Computed values

RPBE on rescaled r²SCAN geometries predicts that oxygen trapped by the nickel vacancy in nickel monosilicide (No. 62) (nearest neighbors of O: 3 Si) (remark: not checked against measurements) has an interstitial O–vacancy binding energy without zero-point correction (positive = attractive) of 2.00 eV and a vacancy trap binding energy for the oxygen interstitial (attraction positive, r2SCAN ZPVE included) of 2.00 eV.
RPBE on rescaled r²SCAN geometries predicts that O trapped at a vacancy of Co in CoSi2 (Fm-3m) (O next to 2 Si) (remark: not checked against measurements) has an interstitial O–vacancy binding energy without zero-point correction (positive = attractive) of 1.15 eV and a vacancy trap binding energy for the oxygen interstitial (attraction positive, r2SCAN ZPVE included) of 1.15 eV.
RPBE on rescaled r²SCAN geometries predicts that oxygen trapped by the titanium vacancy in Al1 N1 Ti2 (No. 194) (O coordinated by 3 Al and 1 Ti) (remark: not checked against measurements) has an interstitial O–vacancy binding energy without zero-point correction (positive = attractive) of 0.25 eV and a vacancy trap binding energy for the oxygen interstitial (attraction positive, r2SCAN ZPVE included) of 0.25 eV.